compound; symmetry; functional; average volume per atom [Å³/atom]
Al1 Cu1 Hg2 S4; I-42m; r²SCAN; 21.9
Ba2Al6O11; Pnnm; PBE0; 12.5
La2 Pb1 Si2; Cmmm; r²SCAN; 26.2
Ca1 Gd2 O4; Fd-3m; r²SCAN; 16.5